DFT results

Task: estimate the HSE06 hybrid DFT result for the (11-20) facet of trigonal Ni<sub>2</sub>SrF<sub>6</sub> [P-31m] (10.4 Å thick film).
Answer: ⟨d<sub>NN</sub>⟩ 2.020 angstrom, height difference between the highest and lowest nuclei in the film 9.567 angstrom and closest atom–atom distance 1.906 angstrom

Q: What does r2SCAN meta-GGA give for the (11-20) facet of rhombohedral InNi<sub>2</sub>Y [R-3m] (4.4 Å thick film)?
A: The ⟨d<sub>NN</sub>⟩ is 2.521 angstrom, the height difference between the highest and lowest nuclei in the film is 2.735 angstrom and the closest atom–atom distance is 2.449 angstrom.